First-principles data

a-InGaZnO (In:Ga:Zn = 3:2:1), O atom (bonded to 2 In and 1 Ga; 3.57 Å from the defect) at interstitial H (charge +1; as a hydroxyl; nearest metals Ga at 2.4 Å, Zn at 2.7 Å, In at 2.7 Å, Ga at 2.8 Å and In at 3.2 Å) by HSE06 on r2SCAN geometries (remark: such values missed their lab check; a learned potential made the glass) => quadrupole coupling C_Q of ¹⁷O 5.67 MHz
a-InGaZnO (In:Ga:Zn = 2:3:1), O atom (bonded to 2 In and 1 Ga; 2.70 Å from the defect) at an O vacancy with one H 5.5 Å away (charge +1; as H on metal; the missing O was bonded to 1 In and 2 Ga; the metals nearest to the vacant site are Ga at 1.8 Å, Ga at 2.1 Å, In at 2.3 Å, Ga at 2.8 Å and Ga at 3.3 Å) by LAK on r2SCAN geometries (remark: such values missed their lab check; a learned potential made the glass) => quadrupole coupling C_Q of ¹⁷O 3.95 MHz
amorphous Ga-Zn-O with Ga:Zn = 1:1, O atom (bonded to 1 Ga and 2 Zn; 3.58 Å from the defect) at an O vacancy (charge 0; the missing O was bonded to 2 Ga and 1 Zn; nearest metals Ga at 1.7 Å, Zn at 1.9 Å, Ga at 2.9 Å, Ga at 3.0 Å and Ga at 3.6 Å) by r²SCAN (remark: such values missed their lab check; a learned potential made the glass; includes a lasting rearrangement of the glass) => quadrupole coupling C_Q of ¹⁷O 5.16 MHz, field-gradient asymmetry η 0.26
amorphous In-Zn-O with In:Zn = 1:5, O atom (bonded to 1 In and 3 Zn; 2.59 Å from the defect) at interstitial H (charge -1; as H on metal; nearest metals In at 1.8 Å, Zn at 1.8 Å, Zn at 2.8 Å, Zn at 2.9 Å and Zn at 3.0 Å) by LAK on r2SCAN geometries (remark: such values missed their lab check; a learned potential made the glass; usually not the lowest form at this charge) => quadrupole coupling C_Q of ¹⁷O -1.92 MHz
amorphous In-Ga oxide (In:Ga = 1:1), O atom (bonded to 2 In and 1 Ga at 1.93 to 2.17 Å), defect-free, quenched sample 7 by r²SCAN (remark: such values missed their lab check; a learned potential made the glass) => quadrupole coupling C_Q of ¹⁷O 6.02 MHz, field-gradient asymmetry η 0.47
a-InGaZnO (In:Ga:Zn = 1:4:1), O atom (bonded to 2 Ga and 1 Zn at 1.81 to 2.01 Å), melt-quench model no. 3, without defects by HSE06 on r2SCAN geometries (remark: such values missed their lab check; a learned potential made the glass) => quadrupole coupling C_Q of ¹⁷O 5.34 MHz
amorphous In-Ga oxide (In:Ga = 1:5), O atom (neighbours Ga at 1.83 Å (which has 4 O), Ga at 1.88 Å (4 O), Ga at 1.92 Å (4 O); 2.42 Å from the defect) at an O vacancy (charge +2; the missing O was bonded to 3 Ga; nearest metals Ga at 2.2 Å, Ga at 2.6 Å, Ga at 2.9 Å, Ga at 3.1 Å and Ga at 3.1 Å) by HSE06 on r2SCAN geometries (remark: such values missed their lab check; a learned potential made the glass) => quadrupole coupling C_Q of ¹⁷O 6.53 MHz, field-gradient asymmetry η 0.43
amorphous In-Ga-O with In:Ga = 1:2, O atom (bonded to 1 In and 2 Ga; 3.20 Å from the defect) at an O vacancy (charge 0; the missing O was bonded to 3 Ga; nearest metals Ga at 1.5 Å, Ga at 1.6 Å, Ga at 2.6 Å, In at 3.1 Å and Ga at 3.4 Å) by HSE06 on r2SCAN geometries (remark: such values missed their lab check; a learned potential made the glass) => quadrupole coupling C_Q of ¹⁷O 4.76 MHz